First-principles data

At the GGA-PBE level, intermetallic Rb2K4MnBi5 (No. 59) shows a maximum local spin moment of 4.000 μ_B.